Computed values

| crystal | symmetry | case | experiment | theory | remark | electron affinity χ [eV] |
|---|---|---|---|---|---|---|
| GeSb2Te4 | R3m | sheet, 1 layer | - | LDA | doubtful | 5.04 |
| B1 aluminum nitride (110) | - | slab thickness = 7.2 Å | AlN (wurtzite, P63mc): electron affinity 1.9 eV (298 K) | LDA | - | 3.85 |
| SnNiBr6 | R3 | sheet, 2-layer-thick film | - | PBEsol | - | 5.25 |
| wurtzite cadmium telluride (10-10) | - | slab thickness = 15.9 Å | CdTe (cubic, F-43m): electron affinity 4.28 eV | HSE06@PBE | - | 3.81 |
| PbCaH4 | Pmn21 | (100) surface, 7.2 Å film | - | PBEsol | - | 3.24 |
| MoW2S6 | - | neutral S vacancy defect (Vac_S) (next to 2 Mo and 1 W) in a sheet, 27-site supercell | - | r2SCAN | - | 4.81 |
| BiSbTe3 | C2/m | sheet, 2-layer-thick film | - | PBEsol+D3 | - | 4.35 |
| KNaSe | F-43m | (110) surface, 12.9 Å film | - | r2SCAN | - | 1.78 |
| LaI3 (lanthanum iodide) | R-3 | sheet, 2-layer-thick film | - | PBE+D3(BJ) | - | 3.67 |
| Si2GeSn (11-20) | R3m | hydrogen-terminated film, 6.1 Å thick | - | r2SCAN | - | 3.24 |
| HfZrO4 (HZO) | Pmmn | (100) slab, slab thickness = 5.4 Å | - | PBEsol | - | 2.15 |
| Pb3Se2Te (010) | C2/m | slab thickness = 13.4 Å | - | r2SCAN | - | 3.93 |
| Mo2Te3S | Cm | sheet, 3-layer-thick film | - | LDA | doubtful | 3.97 |
| Al4Te2SeS | - | sheet | - | PBE+rVV10L | doubtful | 3.75 |
| Al3PSb2 (100) | Imm2 | slab thickness = 10.5 Å | - | LAK | - | 4.24 |
| BiSnSbTe4 | R3m | sheet, 1-layer-thick film | - | LDA | - | 4.57 |
| SnO2 (tin dioxide) | P-3m1 | sheet, 2-layer-thick film | SnO2 (rutile, P42/mnm): electron affinity 4.5 eV (approximate, from conduction band minimum versus vacuum) | HSE06@PBE | - | 5.84 |
| chalcopyrite CuInS2 | I-42d | (110) surface, 7.9 Å film | CuInS2 (chalcopyrite, I-42d): electron affinity 4.04 eV | PBE | - | 4.44 |
| AlGaN2 (11-20) | P3m1 | slab thickness = 6.3 Å | - | PBEsol | - | 3.65 |
| SnGe3 (100) | Pmn21 | hydrogen-terminated film, 4.2 Å thick | - | LDA | - | 2.96 |
| SnSSe | Imma | (110) surface, 5.3 Å film | - | LAK | - | 4.51 |
| HgTiN2 | P3m1 | (11-20) surface, 3.4 Å film | - | HSE06 | - | 2.40 |
| KAg2AsO4 | I-42m | (100) surface, 5.9 Å film | - | revPBE+D3(BJ) | - | 4.15 |
| c-silicon (111) | - | hydrogen-terminated film, 6.3 Å thick | - | PBEsol | - | 3.57 |